First-principles data

* Si (No. 227), [111] tensile deformation with full transverse and shear relaxation: r2SCAN deformation energy ΔE at 15% strain in tension 221.8 meV per atom, deformation energy ΔE at 17.5% strain in tension 285.9 meV per atom, deformation energy ΔE at 20% strain in tension 351.0 meV per atom, deformation energy ΔE at 22.5% strain in tension 414.5 meV per atom
* (CH3)2NNH2* → N(CH3)2* + NH2* on Ru(0001): harmonic transition-state theory on r2SCAN+rVV10//rev-vdW-DF2 (remark: the same calculation in rev-vdW-DF2 missed its lab check on barriers) log10 of the forward rate constant in s⁻¹ at 200 °C 9.3, log10 of the forward rate constant in s⁻¹ at 300 °C 10.0, log10 of the forward rate constant in s⁻¹ at 400 °C 10.5, base-10 logarithm of the per-site reverse rate constant in s⁻¹ at 300 °C and unit coverages -4.8, log₁₀ of the surface reaction probability per collision from the gas phase at 300 °C 0.0
* hexagonal La2O3 (No. 164), point defect Fe_{La}, lowest-energy configuration for each charge state: DD-r2SCAN (remark: not checked against measurements) transition level ε(+1/0) measured from the VBM 1.22 eV, shift per unit pressure of the (+1/0) defect level measured from the valence band edge, E_T − E_V -6 meV/GPa, pressure coefficient of E_C − ε(+1/0) 9 meV/GPa
* (In, Gd)-codoped w-AlN with In on 16.7% and Gd on 16.7% of cation sites, unstressed, disorder represented by a single Al32In8Gd8N48 quasirandom cell: HSE06 (remark: the same calculation in r2SCAN+rVV10 missed its lab check) in-plane optical dielectric constant (perpendicular to c) 4.99, ε∞ (E ∥ c) 5.13
* GaN(0001), with OH on three in four of the top Ga atoms and H2O on the rest, reaction O-H* + HfCl4 → O-HfCl3* + HCl (first ligand exchange), surface supercell of 1.05 nm²: r2SCAN+rVV10 (remark: other bonds change too; the polar slab has an unscreened field) d(H–Cl) at the TS (bond formed) 1.47 Å, d(Hf–O) at the TS (bond formed) 2.12 Å, d(O–H) at the TS (bond cleaved) 1.33 Å, d(Hf–Cl) at the TS (bond cleaved) 3.41 Å, lower bound on ν_imag at the transition state 256 1/cm
* Al(CH3)I2* → AlI2* + CH3* on Mo(111): rev-vdW-DF2 (remark: this method puts whole depositions too far uphill) reaction energy with each species adsorbed separately 0.03 eV
* surface-bound CH3NCH on (001)-oriented, Mo/N-terminated beta-phase Mo2N: r2SCAN+rVV10//rev-vdW-DF2 (remark: the same calculation in rev-vdW-DF2 missed its lab check) formation energy (gas-phase references: CH4, NH3, H2) 1.29 eV
* monoclinic (P21/c) Hf0.5Zr0.5O2 with N on 1.56% of the anion sites and F on 1.56% of the anion sites, unstressed, disorder represented by a single Hf16Zr16O62NF quasirandom cell: r2SCAN+rVV10 average Z*_Born(Hf) 5.16 e, average Z*_Born(Zr) 5.24 e, average Z*_Born(O) -2.61 e, average Z*_Born(N) -3.16 e, average Z*_Born(F) -1.60 e
* two-atom system of uncharged Ne and Ba in free space, most stable electronic state found, E = 0 for the dissociated atoms: scalar-relativistic MP2 (remark: not checked against measurements) potential energy of interaction with the atoms 0.6 Å apart 626.6 eV, potential energy of interaction with the atoms 0.7 Å apart 387.6 eV, potential energy of interaction with the atoms 0.8 Å apart 238.0 eV, potential energy of interaction with the atoms 0.9 Å apart 147.3 eV, potential energy of interaction with the atoms 1 Å apart 93.64 eV, potential energy of interaction with the atoms 1.1 Å apart 61.69 eV
* alpha-Al2O3 (R-3c), interstitial Ru, net spin 0 μB at charge +2 and 1 μB at charge +1: HISS mass-weighted lattice relaxation ΔQ between the +2 and +1 charge states 1.59 amu^½ Å, maximum atomic displacement between charge states +2 and +1 0.19 Å
* the gas-phase reaction Rh(MeCp)(CO)2 + NH3 → Rh(NH2)(CO)2 + MeCpH: ωB97M-V//PBE0-D3(BJ) (remark: not checked against measurements; the saddle lies below the separated products; the barrier from the reactants' complex may be much higher) ΔH‡ (298 K), one step, relative to separated reactants 130.2 kJ mol⁻¹, Δ‡G (one step, 298 K, 1 bar, from separated reactants) 174 kJ mol⁻¹, Δ‡G (one step, 500 K, 1 bar, from separated reactants) 206 kJ mol⁻¹, Δ‡G (one step, 700 K, 1 bar, from separated reactants) 237 kJ mol⁻¹
* Si-doped InP (F-43m, 6.25% of In sites substituted, 1.2×10²¹ cm⁻³), periodically repeated neutral impurity, at the pure host's r2SCAN+rVV10 lattice constants, SOC not included: LAK on r2SCAN geometries (remark: not checked against measurements) calculated forbidden energy gap of the dopant-free host 1.598 eV